Crystal & Symmetry & Method & Result \\
\hline
trigonal KInBr$_{3}$ & P$\bar{3}$ & r²SCAN+rVV10 & slope of E$_{g}$ versus pressure -11.8 meV/GPa; calculated bandgap volume deformation potential α$_{V}$ 0.20 eV; calculated hydrostatic deformation potential of the lowest direct gap (dE/d ln V) 0.25 eV; bulk modulus under hydrostatic loading 17.0 GPa \\
monoclinic GaZrBr$_{7}$ & Pc & r²SCAN+rVV10 shifted to the HSE06 gap & n at 589 nm along the indicatrix axis 25° from the crystallographic c axis 1.93; n (λ = 589 nm, E at 25° to a) 1.97; refractive index n$_{b}$ at 589 nm 2.00 \\
monoclinic Hg$_{3}$OsF$_{6}$ & C2/m & r²SCAN+rVV10 & NN Os–F separation 1.89 Å; shortest Hg–Hg distance 2.88 Å \\
orthorhombic Ti$_{3}$Pt$_{5}$ & Ibam & r2SCAN meta-GGA & bulk modulus K 221 GPa \\
tetragonal Zr$_{2}$MnPt & P4/mmm & r2SCAN meta-GGA & ⟨V$_{Bader}$⟩(Zr) 15.4 Å^3; ⟨V$_{Bader}$⟩(Mn) 19.3 Å^3; ⟨V$_{Bader}$⟩(Pt) 24.4 Å^3 \\
triclinic CsPu$_{2}$O$_{8}$ & P1 & r2SCAN meta-GGA & hole effective density of states (Nv) at 300 K 2.1e+21 per cm³; valence-band separation E$_{v1}$ − E$_{v2}$ within the VBM spin channel 0.23 eV; ΔE to VB top of opposite spin 0.12 eV \\
Ba3CrTi2O9 & C2/m & HSE06 hybrid DFT & max abs(m) in Cr atomic spheres 1.72 Bohr magnetons \\
monoclinic In$_{6}$GaBi$_{2}$ & C2/m & r²SCAN+rVV10 & In-5s N(E$_{F}$) per eV per In atom 0.12; In-5p N(E$_{F}$) per eV per In atom 0.27; Ga-4s N(E$_{F}$) per eV per Ga atom 0.16; Ga-4p N(E$_{F}$) per eV per Ga atom 0.24; Bi-6s N(E$_{F}$) per eV per Bi atom 0.043; Bi-6p N(E$_{F}$) per eV per Bi atom 0.51 \\